DFT results

The band of the O-H stretch of OH bonded to Hf (the 3rd highest in wavenumber of 3 such; one mode per cell) at the reacting site before the step Hf-O-H* + SiMe3(NMe2) → Hf-O-SiMe3* + HNMe2 (earlier: HfCl4 binds at O-H and loses Cl as HCl, then H2O replaces the grafted group's Cl with OH, releasing HCl (three times)) on α-cristobalite SiO₂(101) with a single-silanol density of 4.9 nm⁻² (1.6 nm² surface cell) was studied in r²SCAN+rVV10, where its mean length of the bonds involved in the stretch equals 0.962 Å and its longitudinal Cartesian force constant between the bonded atoms equals 49.6 eV/Å².